DFT results

1. InGaZnO4 (amorphous, low density, 4.75 g/cm³), O atom (bonded to 2 Ga and 1 Zn at 1.82 to 1.99 Å), defect-free, quenched sample 3: HSE06 on r2SCAN geometries (remark: such values missed their lab check; a learned potential made the glass) electric quadrupole coupling constant C_Q of the O-17 nucleus 5.07 MHz